First-principles data

Crystal  Symmetry  Method  Average volume per atom [Å³ per atom]
CaMgScWO6  Cm  r2SCAN  11.6
YAcNa2Te2S2  P2/m, no. 10  r2SCAN  30.7
Hg4S3Te  Pmn21, no. 31  r2SCAN  28.2
magnesium niobium sulfide (Mg2Nb2S7)  C2/m, no. 12  MS1  25.0
CaLa2SnO6  R3  PBEsol  14.4
InGaSb2  Pmc21  PET-MAD-S 1.6 (machine-learned potential)  31.9
potassium gallium tin sulfide (KGaSnS4)  I-4, no. 82  TM  26.8
GaIn3As2P2  Pmm2, no. 25  SOGGA  25.0